r2SCAN+SOC run on orthorhombic RhAsS (Pmn2_1, #31) finished: ΔHf = -0.7 eV/atom
vdW-DF3-opt1 run on monoclinic SnZrPtSTe4Se (Cm, #8) (remark: doubtful: it includes the strain energy of another functional's geometry) finished: ΔHf = -0.5 eV/atom
SOGGA run on orthorhombic BaVNiAsP (C222_1, #20) (remark: doubtful: it includes the strain energy of another functional's geometry) finished: ΔHf = -0.8 eV/atom
DFT-r2SCAN run on orthorhombic WS2O (Cmme, #67) finished: ΔHf = -0.9 eV/atom
DFT-HSE06 run on orthorhombic CaZnAl (Imm2, #44) (remark: doubtful: it includes the strain energy of another functional's geometry) finished: ΔHf = -0.3 eV/atom
MACE-MPA-0+D3(BJ) (machine-learned potential) run on monoclinic SrNb2O6 (P2_1/c, #14) finished: ΔHf = -3.0 eV/atom
DFT-r2SCAN run on tetragonal CdO (I4/m, #87) finished: ΔHf = -1.1 eV/atom [measured: CdO (NaCl structure, Fm-3m): formation enthalpy -61 kcal/mol, or -1.32 eV/atom]
DFT-r2SCAN run on La2In (Pnma) finished: ΔHf = -0.5 eV/atom
MACE-MPA-0 (machine-learned potential) run on PbO2 (Pnnm) (remark: doubtful) finished: ΔHf = -1.0 eV/atom [measured: PbO2 (rutile, P42/mnm): formation enthalpy -0.957 eV/atom (298 K)]
PET-OMat-S (machine-learned potential) run on Ga3AlP2SbAs (P1) finished: ΔHf = -0.3 eV/atom
r2SCAN+rVV10 run on FeRh5Ga4 (P4/mmm) finished: ΔHf = -0.7 eV/atom
GAM run on monoclinic W4SnS10 (Cm, #8) (remark: doubtful: it includes the strain energy of another functional's geometry) finished: ΔHf = -0.2 eV/atom